Calculated properties

compound  space group  case  functional  remark  result
quartz (O$_{2}$Si)  P3$_{2}$21, trigonal  Cu$_{\mathrm{Si}}$, charge -2, spin 1/2, about C2 symmetry, nucleus: Si with 4 O at 1.56 to 1.65 Å, 3.12 Å from the atom with the most spin, mean of 2 alike  DD-PBE0 on HSE06 geometries  -  net spin on the atom (in its Voronoi cell) 0.002 electrons
monoclinic HfO2  P21/c  Ti on Hf's site next to a vacancy of O, charge -1, spin 1/2, on the O site with 3 Hf at a mean 2.08 Å, about C1 symmetry, nucleus: Ti with 6 O at 2.04 to 2.41 Å, part of the defect and with the most spin  PBEsol on HSE06 geometries  -  net spin on the atom (in its Voronoi cell) 0.870 electrons
c-Si  -  (Al$_{\mathrm{Si}}$–In$_{\mathrm{Si}}$) defect complex, charge -1, spin 1/2, about C3v symmetry, nucleus: Si with 3 Si at 2.34 to 2.35 Å and 1 Al at 2.39 Å, 2.39 Å from the atom with the most spin, mean of 3 alike  r²SCAN on HSE06 geometries  -  net spin on the atom (in its Voronoi cell) 0.024 electrons
beta-Si3N4  P63/m  B on Si's site, charge 0, spin 1/2, about Cs symmetry, nucleus: Si with 4 N at 1.73 to 1.76 Å, 3.25 Å from the atom with the most spin, mean of 2 alike  r²SCAN on HSE06 geometries  -  net spin on the atom (in its Voronoi cell) 0.000 electrons
4H-CSi  P6$_{3}$mc, hexagonal  Cu$_{\mathrm{Si}}$, 4H polytype, charge +1, spin 1, on the hexagonal site of Si, about C1 symmetry, nucleus: Cu with 4 C at 2.00 to 2.02 Å, part of the defect, 2.01 Å from the atom with the most spin  HSE06  -  net spin on the atom (in its Voronoi cell) 0.410 electrons; net s spin on the atom (in its PAW sphere) -0.008 electrons; net p spin on the atom (in its PAW sphere) 0.075 electrons; net d spin on the atom (in its PAW sphere) 0.260 electrons
monoclinic ZrO2  P21/c  interstitial F next to interstitial H, charge -1, spin 1/2, about C1 symmetry, nucleus: Zr with 7 O at 2.06 to 2.23 Å, 3.42 Å from the atom with the most spin  DD-PBE0 on HSE06 geometries  this charge is never the stable one  net spin on the atom (in its Voronoi cell) 0.031 electrons
rutile GeO2  P42/mnm  N on O's site, charge +2, spin 1/2, about C1 symmetry, nucleus: Ge with 5 O at 1.76 to 2.18 Å and 1 N at 1.86 Å, 1.86 Å from the atom with the most spin  r²SCAN on HSE06 geometries  this charge is never the stable one  net spin on the atom (in its Voronoi cell) -0.008 electrons
zinc-blende GeSi  -  (C$_{\mathrm{Si}}$–V$_{\mathrm{Si}}$) defect complex, an ordered alloy, charge -1, spin 1/2, about Cs symmetry, nucleus: Ge with 3 Si at 2.41 to 2.44 Å, with the most spin, mean of 2 alike  PBEsol on HSE06 geometries  the ground state is unsure; may be spin-contaminated  net spin on the atom (in its Voronoi cell) 0.170 electrons